KInCl2F2 (Cmcm) by r2SCAN → heat of formation -2.3 eV atom⁻¹
CaCu2H5 (Cmmm) by r2SCAN → heat of formation -0.2 eV atom⁻¹
Ca3La3(BO3)5 (No. 186) by r2SCAN → heat of formation -3.3 eV atom⁻¹
BaPtS2 (No. 63) by r2SCAN+rVV10 → heat of formation -1.4 eV atom⁻¹
CaB2S4 (No. 82) by r2SCAN+rVV10 → heat of formation -1.0 eV atom⁻¹
CsAs4O6Br (No. 191) by r2SCAN+rVV10 → heat of formation -1.5 eV atom⁻¹
CsAu2Bi (P4/nmm) by r2SCAN+rVV10 → heat of formation -0.2 eV atom⁻¹
Ca3Co4Si4 (No. 217) by r2SCAN → heat of formation -0.5 eV atom⁻¹
LiPdCd2 (No. 225) by PBEsol → heat of formation -0.4 eV atom⁻¹
ordered Na0.5Li2.5N (No. 191) by r2SCAN → heat of formation -0.3 eV atom⁻¹
HfZrAsI2 (No. 156) by optB86b-vdW → heat of formation -1.0 eV atom⁻¹
Hg3TaOF5 (No. 1) by r2SCAN+rVV10 → heat of formation -2.3 eV atom⁻¹
Sc2TcAg2 (I4/mmm) by PBEsol → heat of formation -0.3 eV atom⁻¹
KYS2 (R-3m) by r2SCAN → heat of formation -2.2 eV atom⁻¹
Ti2CCl2 MXene by r2SCAN → heat of formation -1.6 eV atom⁻¹
YAs2P3 (P21/m) by r2SCAN → heat of formation -0.6 eV atom⁻¹
CeRuPN (No. 129) by r2SCAN → heat of formation -1.3 eV atom⁻¹
La3GaN (Pm-3m) by PBEsol → heat of formation -0.9 eV atom⁻¹
Ca2GeAsCl5 (No. 156) by r2SCAN+rVV10 → heat of formation -2.0 eV atom⁻¹
cubic spinel zinc germanate by r2SCAN → heat of formation -1.7 eV atom⁻¹
AuAlI4Br2 (No. 140) by r2SCAN+rVV10 → heat of formation -0.2 eV atom⁻¹
CuGeSe2Br (No. 31) by r2SCAN+D4 → heat of formation -0.4 eV atom⁻¹
Ni4Si3P9 (No. 146) by r2SCAN → heat of formation -0.3 eV atom⁻¹
Ca5Ga6As2 (No. 166) by r2SCAN → heat of formation -0.8 eV atom⁻¹